formula & case & theory & remark & result \\
\hline
clean 2×1-reconstructed Si(001) surface & band of the antisymmetric stretch of H bonded to two Si (one mode per cell) at the reacting site after the step Si2H6(g) → Si2H5* + H* (at the two atoms of one dimer (bare Si and bare Si)), in-plane cell area of 2.4 nm² & r2SCAN+rVV10 & the product may have lower forms & harmonic frequency 1786 cm-1; harmonic frequency ω of the deuterated analog (D for H) 1278 cm-1 \\
monoclinic HfO₂ & complex formed by a N substitutional on O and an In substitutional on Hf, charge +3, at a 3-fold site of O, C1 symmetry, local vibrational mode: the 2nd highest of 2, an asymmetric O-N-O stretch & PBEsol at r2SCAN's lattice & its lab check passed, but had no case like this & harmonic vibrational frequency 923 cm-1 \\